Calculated properties

When CuHfGe2(101) surface (space group P4/nmm, tetragonal) (slab thickness = 3.5 Å) is calculated with r2SCAN, the surface energy is 1.50 J/m2. When the (110) surface of YScZnIn (space group F-43m) (7.5 Å film) is calculated with PBEsol, the surface energy is 1.18 J/m2.